r2SCAN+D3(BJ) predicts that AlBPSb [P3m1] (+1% biaxial strain in the (0001) plane) has a theoretical smallest direct gap of 1.335 eV.